PBEsol+SOC gives trigonal Au3NiKC6N6 [P312, trigonal] a highest spin moment of any atom of 1.557 μB and a largest single-atom μ_orb (magnitude) of 0.107 μB.

r2SCAN gives orthorhombic VMgO3 [Cmcm, orthorhombic] a highest spin moment of any atom of 1.025 μB and a median energy of optical transitions of 7.364 eV.

GAM gives rhombohedral Ni2AgIO6 [R3, rhombohedral] (+2% biaxial strain in the (0001) plane) (remark: not the ground state) a highest spin moment of any atom of 1.547 μB.

HSE06 predicts that tetragonal Fe2SrBaO6 [P4/mmm, tetragonal] (+6.75% shear strain between [001] and [100]) has a highest spin moment of any atom of 3.744 μB.

PBEsol gives monoclinic NdSiO [C2/m, monoclinic] (remark: not the ground state) a highest spin moment of any atom of 2.901 μB.

HSE06 gives cubic Ni5CoO8 [F-43m, cubic] (+2% biaxial strain in the (111) plane, other dimensions held) (remark: doubtful) a highest spin moment of any atom of 2.936 μB.

r2SCAN gives orthorhombic TaTiO4 [Cmc21, orthorhombic] a highest spin moment of any atom of 0.893 μB.

TASK predicts that rhombohedral MgNdPO [R-3m, rhombohedral] has a highest spin moment of any atom of 2.887 μB.

HISS predicts that MoBr4 [C2/m] has a highest spin moment of any atom of 0.941 μB.

PBE0 gives monoclinic FeBaSeO6 [C2, monoclinic] (spins parallel) a highest spin moment of any atom of 1.903 μB.

EV93 predicts that LiY2RuO6 [P21/c] has a highest spin moment of any atom of 1.985 μB.

MS-PBEl gives monoclinic Sn2Eu3Se2Te3 [C2/m, monoclinic] a highest spin moment of any atom of 6.628 μB.

ωB97X predicts that rhombohedral TlGdS2 [R-3m, rhombohedral] has a highest spin moment of any atom of 6.846 μB.

r2SCAN gives CsGdO2 [P63/mmc] a highest spin moment of any atom of 6.750 μB.

TASK predicts that trigonal BiMnRbCl6 [P312, trigonal] (on the lattice of CsMnBiCl6) has a highest spin moment of any atom of 4.626 μB.

M06-SX gives orthorhombic CrAsSe [Pca21, orthorhombic] (spins up-down-up-down) a highest spin moment of any atom of 3.335 μB and a ΔE relative to the FM-initialised state of 73.04 meV per Cr atom.